Simulation summary

the aqueous cleavage of the Si-O bond of Si(OH)2F-OH by HF with HCl, 3 further explicit waters, etchant at 1 mol/L, its parts already together, associative path | LC-ωPBE-D3(BJ)/SMD//B3LYP-D4 (remark: this method missed its lab check; the change with temperature is unreliable) | common logarithm of the transition-state theory (TST) rate per bond per second with 1 molar pre-associated etchant at 80 °C 4.0
splitting of the Hf–N bond of HfF$_3$-NH$_2$ (a molecular model of the oxidised surface of hafnium nitride) on reaction with HF in water, 3 additional explicit H₂O, etchant at 1 mol L⁻¹, path starting with binding of the new group at the metal center | PBE0-D3(BJ)/SMD//B3LYP-D4 (remark: this method missed its lab check; the change with temperature is unreliable; the metal has fewer neighbors than in many solids, so may react far more easily than its film; the metal may hold too few waters; ωB97M-V's barriers on metals are below measured ones) | log10 of the Eyring rate constant per bond (s⁻¹) at 80 °C and 1 M etchant 5.1
oxidative reaction of H$_2$SO$_5$ with the Si–H bond of Si(GeH$_3$)$_3$–H (a molecular model of SiGe) in aqueous medium, 3 additional explicit water molecules, 1 M preassociated etchant, single-step oxidation | PBE0-D3(BJ)/SMD//B3LYP-D4 (remark: this method missed its lab check; the change with temperature is unreliable; B3LYP-D4 and ωB97M-V disagree, so the saddle may be misplaced) | common logarithm of the transition-state theory (TST) rate per bond per second with 1 molar pre-associated etchant at 80 °C -3.9 | common logarithm of the transition-state theory (TST) rate per bond per second with 1 molar pre-associated etchant at 130 °C -3.0
wet-etch step in which aqueous OH⁻ breaks the Si-Ge bond of the SiGe cluster model Si(GeH$_3$)(SiH$_3$)(OH)-GeH$_3$, plus 3 explicit H2O, etchant conc. 1 M, proceeding associatively | r2SCAN-D4/SMD//B3LYP-D4 (remark: this method missed its lab check; the change with temperature is unreliable; ωB97M-V's barriers for Ge and SiGe are far above those from measured etch rates) | log10 of the Eyring rate constant per bond (s⁻¹) at 80 °C and 1 M etchant 3.6
HF-induced splitting of In(OH)$_2$(H$_2$O)-AsH$_2$ (InAs model cluster) at its In–As bond under aqueous conditions, 6 additional explicit H₂O, etchant at 1 mol L⁻¹, path starting with binding of the new group at the metal center | ωB97M-V/C-PCM//B3LYP-D4 (remark: this method missed its lab check; the change with temperature is unreliable; the metal has fewer neighbors than in many solids, so may react far more easily than its film; the metal may hold too few waters; ωB97M-V's barriers on metals are below measured ones) | log10 of the Eyring rate constant per bond (s⁻¹) at 80 °C and 1 M etchant -4.2
acid hydrolysis of the Si–F bond in Si(SiH$_3$)$_3$–F (a cluster model of halogen-etched silicon) by H$_3$O⁺ in aqueous solution, extra explicit H2O: 6, etchant: 1 mol/L, pathway: direct, no adduct | LC-ωPBE-D3(BJ)/SMD//B3LYP-D4 (remark: this method missed its lab check; the change with temperature is unreliable; probably too high, as the hydronium must stay beside the bond) | log10 of the Eyring rate constant per bond (s⁻¹) at 80 °C and 1 M etchant 3.4 | log10 of the Eyring rate constant per bond (s⁻¹) at 160 °C and 1 M etchant 3.6
HCl-induced splitting of Y(OH)$_2$(H$_2$O)-OY(OH)$_2$(H$_2$O) (Y$_2$O$_3$ model cluster) at its Y–O bond under aqueous conditions, 3 more waters included explicitly, 1 mol dm⁻³ etchant with its components already associated, metal first takes up the new ligand | r2SCAN-D4/SMD//B3LYP-D4 (remark: this method missed its lab check; the change with temperature is unreliable; the metal has fewer neighbors than in many solids, so may react far more easily than its film; the metal may hold too few waters; ωB97M-V's barriers on metals are below measured ones; forms with a further bridge, which can be much lower, were left out) | common logarithm of the transition-state theory (TST) rate per bond per second with 1 molar pre-associated etchant at 80 °C 6.3
aqueous cleavage of the Si-Ge bond of SiH2-Ge on an edge of a ten-atom cage cut from silicon and capped with H, as on a (100) face, with Si elsewhere (a cluster model of SiGe) by OH⁻, extra explicit H2O: 3, etchant: 1 mol/L, pathway: direct, no adduct | PBE0-D3(BJ)/SMD//B3LYP-D4 (remark: this method missed its lab check; the change with temperature is unreliable; ωB97M-V's barriers for Ge and SiGe are far above those from measured etch rates) | log10 of the Eyring rate constant per bond (s⁻¹) at 80 °C and 1 M etchant 3.6
wet-etch step in which aqueous OH⁻ breaks the Sn-O bond of the SnO$_2$ cluster model SnF$_3$-OSn(OH)$_3$, hydrolysis reaction, 3 additional explicit waters, etchant concentration 1 mol/L | LC-ωPBE-D3(BJ)/SMD//B3LYP-D4 (remark: this method missed its lab check; the change with temperature is unreliable; the metal has fewer neighbors than in many solids, so may react far more easily than its film; the metal may hold too few waters; ωB97M-V's barriers on metals are below measured ones; forms with a further bridge, which can be much lower, were left out) | log10 of the Eyring rate constant per bond (s⁻¹) at 80 °C and 1 M etchant 2.0
reaction Si(OH)$_3$-Si(SiH$_3$)$_3$ + OH⁻ (Si-Si cleavage, aqueous, Si cluster model), plus 3 explicit H2O, etchant conc. 1 M, proceeding associatively | LC-ωPBE-D3(BJ)/SMD//B3LYP-D4 (remark: this method missed its lab check; the change with temperature is unreliable) | log10 of the Eyring rate constant per bond (s⁻¹) at 80 °C and 1 M etchant 4.5
the aqueous cleavage of the Si-O bond of SiF3-OSiH3 (a cluster model of SiO2) by NH3, 3 further explicit waters, etchant at 1 mol/L, associative path | DLPNO-CCSD(T)/CBS//B3LYP-D4 plus ωB97M-V/SMD solvation (remark: this method missed its lab check; the change with temperature is unreliable; another of the molecules may react from a side branch more easily) | log10 of the Eyring rate constant per bond (s⁻¹) at 80 °C and 1 M etchant 5.0
Si-O scission by HOAc (aqueous, SiO$_2$ modeled as the cluster Si(OSiH$_3$)$_2$F-OSiH$_3$), plus 3 explicit H2O, etchant conc. 1 M, proceeding associatively | PBE0-D3(BJ)/SMD//B3LYP-D4 (remark: this method missed its lab check; the change with temperature is unreliable) | log10 of the Eyring rate constant per bond (s⁻¹) at 80 °C and 1 M etchant -1.3
the aqueous cleavage of the Ge-O bond of GeH(SiH3)2-OH (a cluster model of SiGe) by HF2⁻, 3 further explicit waters, etchant at 1 mol/L, associative path | r2SCAN-D4/SMD//B3LYP-D4 (remark: this method missed its lab check; the change with temperature is unreliable) | log10 of the Eyring rate constant per bond (s⁻¹) at 80 °C and 1 M etchant 4.8
reaction SiH(SiH$_3$)F-SiH$_3$ + NH$_2$O⁻ (Si-Si cleavage, aqueous, Si cluster model), plus 3 explicit H2O, etchant conc. 1 M, proceeding associatively | r2SCAN-D4/SMD//B3LYP-D4 (remark: this method missed its lab check; the change with temperature is unreliable) | log10 of the Eyring rate constant per bond (s⁻¹) at 80 °C and 1 M etchant 4.3
aqueous cleavage of the Si-C bond of Si(OH)2-CH2 in the ring Si(OH)2CH2(SiH2CH2) (a cluster model of SiC or SiCO) by water, in neat water with 3 additional explicit waters, direct route without adduct formation | ωB97M-V/C-PCM//B3LYP-D4 (remark: this method missed its lab check; the change with temperature is unreliable) | log10 of the reaction rate per bond in 1/s from the Eyring equation for pure water at 80 °C -7.6 | log10 of the reaction rate per bond in 1/s from the Eyring equation for pure water at 160 °C -5.6
cleavage of the Ti–O bond of the titanium silicate cluster model Ti(OH)$_3$-OSi(OH)$_3$ by OH⁻ in water, hydrolysis reaction, 3 additional explicit waters, etchant concentration 1 mol/L | r2SCAN-D4/SMD//B3LYP-D4 (remark: this method missed its lab check; the change with temperature is unreliable; the vibrations don't confirm a saddle; the metal has fewer neighbors than in many solids, so may react far more easily than its film; the metal may hold too few waters; ωB97M-V's barriers on metals are below measured ones; forms with a further bridge, which can be much lower, were left out) | log10 of the Eyring rate constant per bond (s⁻¹) at 80 °C and 1 M etchant 7.5
reaction Ge(OH)$_3$-OH + F⁻ (Ge–O cleavage, aq), plus 3 explicit H2O, etchant conc. 1 M, proceeding associatively | LC-ωPBE-D3(BJ)/SMD//B3LYP-D4 (remark: this method missed its lab check; the change with temperature is unreliable) | log10 of the Eyring rate constant per bond (s⁻¹) at 80 °C and 1 M etchant -0.6
cleavage of the Ta–O bond by aqueous F⁻ in the TaO(OH)$_2$-OTaO(OH)$_2$ cluster model of Ta$_2$O$_5$, 6 additional explicit H₂O, etchant at 1 mol L⁻¹, path starting with binding of the new group at the metal center | ωB97M-V/C-PCM//B3LYP-D4 (remark: this method missed its lab check; the change with temperature is unreliable; the metal has fewer neighbors than in many solids, so may react far more easily than its film; the metal may hold too few waters; ωB97M-V's barriers on metals are below measured ones; forms with a further bridge, which can be much lower, were left out) | log10 of the Eyring rate constant per bond (s⁻¹) at 80 °C and 1 M etchant 2.9
cleavage of the Si–O bond in the cluster model Si(NH$_2$)$_3$–OSiH$_3$ of silicon oxynitride by two HF in water, microsolvated by 3 additional H2O, c(preassociated etchant) = 1 mol/L, associative path | PBE0-D3(BJ)/SMD//B3LYP-D4 (remark: this method missed its lab check; the change with temperature is unreliable; probably overstates the barrier, as another protonated group would leave first) | common logarithm of the transition-state theory (TST) rate per bond per second with 1 molar pre-associated etchant at 80 °C 2.1
Si–Cl bond cleavage in SiH$_3$-Cl by HF in aqueous solution, plus 3 explicit H2O, etchant conc. 1 M, proceeding associatively | r2SCAN-D4/SMD//B3LYP-D4 (remark: this method missed its lab check; the change with temperature is unreliable) | log10 of the Eyring rate constant per bond (s⁻¹) at 80 °C and 1 M etchant 8.3
the aqueous cleavage of the Si-N bond of Si(OH)3-NH2 (a cluster model of silicon nitride) by F⁻, 6 further explicit waters, etchant at 1 mol/L, associative path | r2SCAN-D4/SMD//B3LYP-D4 (remark: this method missed its lab check; the change with temperature is unreliable; ωB97M-V's Si-N barriers are far below those from measured etch rates) | log10 of the Eyring rate constant per bond (s⁻¹) at 80 °C and 1 M etchant 7.2
aqueous-phase Si–H scission of SiF$_3$-H by the NH$_2$O⁻ ion, plus 3 explicit H2O, etchant conc. 1 M, proceeding associatively | LC-ωPBE-D3(BJ)/SMD//B3LYP-D4 (remark: this method missed its lab check; the change with temperature is unreliable) | log10 of the Eyring rate constant per bond (s⁻¹) at 80 °C and 1 M etchant 5.8
the aqueous oxidation of the Si-P bond of Si(OH)3-PH2 (a cluster model of phosphorus-doped silicon) by H2O2, 3 further explicit waters, etchant at 1 mol/L, multistep oxidation | ωB97M-V/C-PCM//B3LYP-D4 (remark: this method missed its lab check; the change with temperature is unreliable; a lower path may exist) | log10 of the Eyring rate constant per bond (s⁻¹) at 80 °C and 1 M etchant -6.0
the aqueous cleavage of the Si-Ge bond of SiH2F-GeH3 (a cluster model of SiGe) by F⁻, 3 further explicit waters, etchant at 1 mol/L, associative path | DLPNO-CCSD(T)/CBS//B3LYP-D4 plus ωB97M-V/SMD solvation (remark: this method missed its lab check; the change with temperature is unreliable; ωB97M-V's barriers for Ge and SiGe are far above those from measured etch rates) | log10 of the Eyring rate constant per bond (s⁻¹) at 80 °C and 1 M etchant 6.3